Calculated properties

In-Ga-Zn oxide (amorphous, 2:3:1 metal atomic ratio), O atom (neighbours Ga at 1.83 Å (which has 4 O), Ga at 1.85 Å (4 O), In at 2.19 Å (6 O)), defect-free quenched configuration #1, spectral broadening 1 eV, measured ZnO peak used as the energy calibration standard by r2SCAN with a full core hole (remark: such values missed their lab check; a learned potential made the glass) => E_onset (O K-edge, σ = 0.25 Mb) 532.61 eV, E_centroid (O K-edge XAS, 528–548 eV) 538.54 eV, energy of the sole O K-edge XANES peak 536.0 eV
single In atom on unsupported pristine monolayer hexagonal BN at 2% equibiaxial tensile strain by r2SCAN+rVV10 (remark: this method missed its lab check) => binding energy at the most stable site, relative to the free atom (positive = bound) 0.33 eV, ΔETS for atom permeation, referenced to the gas-phase atom 8.42 eV, lowest-energy-site energy with respect to bulk indium 2.31 eV, ΔETS for passing through the sheet (ref. bulk In) 11.06 eV
a-InGaO (In:Ga = 1:1), O atom (bonded to 3 In; 3.00 Å from the defect) at an O vacancy holding one H (charge -1; as H on metal; the missing O was bonded to 2 In and 2 Ga; nearest metals Ga at 2.3 Å, In at 2.3 Å, Ga at 2.5 Å, In at 2.7 Å and Ga at 2.8 Å) by HSE06 on r2SCAN geometries (remark: such values missed their lab check; a learned potential made the glass; it may ionize in a larger cell; metals trap two of the electrons, and in HSE06 such forms are almost never as stable as charge +1) => C_Q (e²qQ/h) of ¹⁷O 4.38 MHz
CO₂* on Al-terminated Ni₂Al₃(101̄1) by RPBE//rev-vdW-DF2 (remark: the same calculation in rev-vdW-DF2 missed its lab check) => adsorbate binding energy (negative = attractive) -1.20 eV, formation energy referenced to gas-phase H₂O, CH₄ and H₂ 0.82 eV
aqueous equilibrium [Mn(SO4)(H2O)5] + SO4²⁻ ⇌ [Mn(SO4)2(H2O)4]²⁻ + H2O, ligand, in any protonation state: sulfate by ωB97M-V/C-PCM//B3LYP-D4 with no outer waters (remark: the same calculation in ωB97M-V/SMD missed its lab check) => log stability constant (log₁₀ K) at 25 °C 11.6
dissociation of adsorbed HCOOH into adsorbed HCOO and H on Ru(0001) with 1.3 preadsorbed Cp ligands per nm², A = 1.59 nm² by RPBE//rev-vdW-DF2 (remark: not checked against measurements) => reaction energy with each species adsorbed separately -1.00 eV
AlN (aluminum nitride), Ge on the Al site paired with Zn on the Al site, charge +1, spin 1/2, about C1 symmetry, nucleus: N with 3 Al at 1.90 Å and 1 Zn at 2.22 Å, with the most spin by PBEsol on HSE06 geometries => a_iso(¹⁴N) 10.6 MHz, ¹⁴N anisotropic hyperfine constant b (A∥ = a + 2b) 18.9 MHz, ¹⁴N NQCC 3.66 MHz, Voronoi spin population of the atom 0.399 electrons
bixbyite indium oxide (Ia3̄, cubic), vanadium on the In site, q = 0, S = 1, 6-coordinate In site, mean In–O distance 2.19 Å, near-C2 symmetry by PBEsol on HSE06 geometries => summed spin population Σρ(In) 0.16 electrons, summed spin population Σρ(O) 0.24 electrons, summed spin population Σρ(V) 1.60 electrons
NiF2(110), reaction Ni(Me2amd)* + F* → Ni vacancy + NiF(Me2amd)(g) (Me2amd = N,N'-dimethylacetamidinate) at a top Ni atom (originally bonded to 5 F), 1.20 nm² cell by rev-vdW-DF2//r2SCAN+rVV10 (remark: not checked against measurements; its electronic state is in doubt) => E_des of the etch product 4.73 eV
near-interface Ge vacancy in pseudomorphic Ge on Si(001), depth 2.2 Å in Ge (interface 1), site coordinated by 4 Ge by HISS (remark: one site in one model; the same calculation in HSE06 missed its lab check) => effective electron correlation energy, U_eff, of the defect in charge state -1 0.34 eV
alpha-GeSe (Pnma), Nb on Ge's site, with the pure elements as reservoirs by rev-vdW-DF2 with HSE06 band edges (remark: not checked against measurements) => energy of defect formation with the Fermi level at the gap centre 0.90 eV, most stable charge state with the Fermi level at midgap 1 e
In-Ga-Zn oxide (amorphous, 1:4:1 metal atomic ratio), O atom (bonded to 3 Ga; 2.55 Å from the defect) at an O vacancy holding two H (charge 0; as two H on metals; the missing O was bonded to 3 Ga and 1 Zn; nearest metals Ga at 1.7 Å, Ga at 2.0 Å, Ga at 2.4 Å, Zn at 2.7 Å and Ga at 3.5 Å) by LAK on r2SCAN geometries (remark: such values missed their lab check; a learned potential made the glass) => C_Q (e²qQ/h) of ¹⁷O 5.41 MHz